DFT results

Formula & Space group & Theory & Formation energy [eV per atom] \\
\hline
monoclinic V₂OF₈ & P2/c & r²SCAN+rVV10 & -2.90 \\
Ge4Se9 & Pca21 & r²SCAN+rVV10 & -0.27 \\
Nd2Fe12P7 & P-6 & r2SCAN meta-GGA & -0.51 \\
trigonal Sn₂Pt₂ScLa & P3̄m1 & r2SCAN meta-GGA & -1.11 \\
Fr2SrF4 & I4/mmm & r2SCAN meta-GGA & -3.39 \\
monoclinic Pt₂Pd₃Fe & P2₁/m & r2SCAN meta-GGA & -0.16 \\
monoclinic NpEr₂Cs₃S₆ & C2/m & r²SCAN+rVV10 & -2.09 \\
cubic MoEuBa₂O₆ & Fm3̄m & r2SCAN meta-GGA & -2.91 \\
triclinic C₂₂H₁₀O₄ & P1̄ & r²SCAN+rVV10 & -0.13 \\
rhombohedral RaAsH & R3m & r²SCAN+rVV10 & -0.82 \\
monoclinic C₃H₆N₄O & P2₁/c & r²SCAN+rVV10 & -0.11 \\
tetragonal ZnRh₄Si₂ & P4/mmm & r2SCAN meta-GGA & -0.76 \\
AcAlF6 & R-3m & r2SCAN meta-GGA & -4.22 \\
orthorhombic Al₃Sr₇N₂ & Cmmm & r2SCAN meta-GGA & -0.41 \\
monoclinic Bi₂AcCs₃Se₆ & C2/m & r²SCAN+rVV10 & -1.31 \\
Sc3Pt2In & P4/mmm & r2SCAN meta-GGA & -1.05 \\